DFT results

Crystal & Symmetry & Case & Functional & Remark & Result \\
\hline
FeSi-type ZrSb & - & structure optimized with r2SCAN & r²SCAN + Boltzmann transport with a constant mean free path & this method missed its lab check; the mean Hall coefficient's sign depends on the scattering that is assumed; the bands' parts of the mean Hall coefficient nearly cancel, so unequal scattering could change even its sign & ordinary Hall coefficient R$_0$ in the weak-field limit at 295 K (negative for electron-like carriers) 0.954 ×10⁻¹⁰ m³/C \\
rhombohedral mercury tantalum sulfide (HgTaS$_2$) & R$\bar{3}$m, #166 & structure optimized with r2SCAN & LAK + Boltzmann transport with a constant mean free path & the same calculation in r2SCAN missed its lab check; without dispersion, so weakly bound layers or chains may lie too far apart; the lattice has imaginary phonons at 295 K in one or more functionals; so anisotropic that a polycrystal's value can lie far from the mean & ordinary R$_H$ at 295 K (H ∥ a, low-field limit, negative if electron-like) -2.27 ×10⁻¹⁰ m³/C; ordinary weak-field Hall coefficient at 295 K with the field along the c axis (negative for electron-like carriers) -3.74 ×10⁻¹⁰ m³/C; orientationally averaged weak-field ordinary Hall coefficient at 295 K -2.76 ×10⁻¹⁰ m³/C \\
cubic Laves phase HfW$_2$ & - & structure optimized with r2SCAN & r²SCAN+SOC + Boltzmann transport with a constant relaxation time & the same calculation in r2SCAN missed its lab check on Hall coefficients for a constant mean free path; the mean Hall coefficient's sign depends on the scattering that is assumed & ordinary Hall coefficient R$_0$ in the weak-field limit at 295 K (negative for electron-like carriers) 1.34 ×10⁻¹⁰ m³/C \\
LiAg2Ge & Fm-3m & - & RPBE + Boltzmann transport with electron-phonon scattering & the same calculation in r2SCAN missed its lab check on Hall coefficients for a constant mean free path & ordinary Hall coefficient R$_0$ in the weak-field limit at 295 K (negative for electron-like carriers) 1.47 ×10⁻¹⁰ m³/C; μ$_{Hall}$ (T = 295 K, e-ph scattering only) 9.5 cm²/(V s) \\